Simulation summary

La2Ir3Ge (R-3m) by DFT-HSE06 → calculated energy band gap 0.00 eV
RhPt2Zn (Cmmm) by DFT-r2SCAN → unit-cell parameter a 5.515 Å, cell parameter along the b axis 7.595 Å, cell parameter along the c axis 2.742 Å, mass density 16.15 g/cc, ⟨dNN⟩ 2.718 Å, shortest bond length from Zn to its first coordination sphere 2.718 Å
Nb2 Rh1 V1 (#123), +4.5% equibiaxial strain in (001), other strain components zero by PET-OMAD-S (machine-learned potential) → lowest optical-branch frequency at the BZ center (negative for an imaginary mode) 96.92 cm^-1
TiSn2Te6 (P-31m) by r2SCAN+D3(BJ) → heat of formation -0.32 eV/atom
Ag1 Al1 Ga2 La1 (#44) by DFT-PBEsol → heat of formation -0.52 eV/atom
MgZnTe2 (Pmc21) by DFT-PBEsol (remark: without LO-TO splitting) → top zone-centre optical mode 258 cm^-1
Hf1 Ni1 Ti1 (#69), fixed TiTaNi cell by DFT-HSE06 → calculated energy band gap 0.00 eV
Ga1 Ni2 Sb1 Zr2 (#122) by DFT-r2SCAN → reciprocal of the direction-averaged inverse hole effective mass 0.790 mₑ
Ag1 Cu1 Ge1 Te4 Zn1 (#82) by DFT-r2SCAN → heat of formation -0.21 eV/atom
Co3 Ge2 Sn1 (#191) by MS0 → heat of formation -0.28 eV/atom
SrC2-I, +2.4% equibiaxial strain in (110), other strain components zero by HSE06+BSE → binding energy of the first direct exciton 0.769 eV, refractive index at λ = 589 nm from the Bethe–Salpeter equation 1.976
TaHfRu6 (P4/mmm) by PET-OMAD-S (machine-learned potential) → GH 95.52 GPa, VRH-averaged elastic modulus E 255.5 GPa, c11 343.6 GPa, c12 225.0 GPa, c13 218.7 GPa, c33 346.8 GPa
Au1 Pd4 Sn1 (#12), +1.5% [001] uniaxial strain by HSEsol → atomic volume 15.6 Å³/atom
In1 Ti2 W1 (#123) by DFT-PBEsol → density of states within about 0.2 eV of the Fermi energy 0.663 states/eV per atom, mean magnitude of the group velocity on the Fermi surface 3.368 10⁵ m/s, GH 71.39 GPa, VRH-averaged elastic modulus E 184.2 GPa, c11 247.6 GPa, c12 112.5 GPa
Hf3 Pt1 Se8 (#164), (0001) biaxial strain, ε = +1.6% by r2SCAN+D3(BJ) → unit-cell parameter a 3.797 Å, cell parameter along the c axis 23.86 Å, mass density 7.592 g/cc, ⟨dNN⟩ 2.640 Å, shortest bond length from Pt to its first coordination sphere 2.529 Å, longest Pt–X distance (X = first-shell neighbor) 2.529 Å
C2 I3 N2 Rb1 (#59) by DFT-PBEsol → atomic volume 30.3 Å³/atom
Au2 Pd2 Zn1 (#139) by DFT-HSE06 → atomic volume 15.7 Å³/atom
BaCa (Fd-3m), on the lattice of BaSr by HISS+SOC → density of states within about 0.2 eV of the Fermi energy 1.321 states/eV per atom
InGa4Sb5 (R3m), at 4.5 GPa by DFT-r2SCAN → atomic volume 27.9 Å³/atom
RbIn2TlSe4 (P-6m2) by DFT-PBEsol (remark: doubtful) → static k value 20.5
Mn2 S6 Sn1 (#164) by r2SCAN+rVV10 → atomic volume 19.9 Å³/atom
Ba1 Ca2 O1 Sb2 Sr1 (#107), -3.6% equibiaxial strain in (001), other strain components zero by TASK → calculated energy band gap 1.46 eV
Al1 Cu1 Ga1 Zn1 (#67) by HSE12s+SOC → calculated energy band gap 0.00 eV
As2 Ca4 H1 I1 (#166) by PET-OMat-S (machine-learned potential) → lowest optical-branch frequency at the BZ center (negative for an imaginary mode) 46.39 cm^-1